Calculated properties

β-Ga2O3 (C2/m), Cl(O)-Mg(Ga) complex, charge 0, on the Ga site with 6 O at 1.94 to 2.07 Å and the O site with 3 Ga at 1.84 to 1.94 Å, atom: Ga with 3 O at 1.80 to 1.82 Å and 1 Cl at 2.24 Å, 2.2 Å from the defect / PBEsol ΔSCF on r2SCAN geometries (remark: such values missed their lab check, which had only other elements) / gallium 2p core-electron binding energy minus its value at the same site in the defect-free lattice: 0.59 eV / Ga 2p XPS chemical shift vs. the mean of all gallium sites in the defect-free crystal: 0.65 eV
InGaZnO4 (amorphous, quench rate = 270 K/ps), metal with a share of the trapped electrons at an O vacancy holding one H (charge -1; with two electrons trapped on metals) / r2SCAN ΔSCF (remark: not checked against measurements; a learned potential made the glass; without the cell's charged background, about 0.2 eV higher per unit of positive charge; most sites may ionize in a larger cell; some sites include a lasting rearrangement of the glass; most sites are probably less stable than at charge +1) / avg. ΔBE(Ga 2p) (7 Ga sites, vs. mean Ga BE of the defect-free film): -0.74 eV / ΔEB(Ga 2p) relative to the Ga average in the defect-free film (minimum of 7 Ga sites): -1.40 eV / maximum ΔEB(Ga 2p) over 7 Ga-occupied sites, referenced to the mean for Ga in the defect-free film: -0.25 eV